First-principles data

Cs2Cd2BrCl5 (Cm), on the lattice of Cs2Pb2BrCl5
functional: HSE
calculated minimum direct band gap: 3.754 eV

Sr2CdH6 (Fm-3m)
functional: GW (G0W0@r2SCAN)
calculated minimum direct band gap: 2.713 eV

Sr2AuO2Br (R-3m)
functional: HSE
calculated minimum direct band gap: 3.877 eV

ordered Mg0.5Zn0.5SiSb1.5P0.5 (P1), -0.8% strain applied along the [001] axis
functional: TASK
calculated minimum direct band gap: 1.431 eV

K3InNb2O8 (P-3m1)
functional: SCAN+rVV10
calculated minimum direct band gap: 4.872 eV

KLi2Bi (R-3m)
functional: GGA-PBEsol
calculated minimum direct band gap: 0.179 eV

AlGa2NO7 (Cm)
functional: TASK
calculated minimum direct band gap: 3.322 eV

Pb3Hf2O7 (I4/mmm)
functional: revTPSS
calculated minimum direct band gap: 2.062 eV